With MACE-MPA-0 (machine-learned potential), we obtain for tetragonal Hf4WIn3 [P4/mmm, tetragonal] an elastic constant C44 of 72.81 GPa, a Poisson's ratio (Hill average) of 0.327, a longitudinal speed of sound in a polycrystal of 3.696 km/s, a transverse speed of sound in a polycrystal of 1.874 km/s and an elastic Debye temperature of 226.3 K.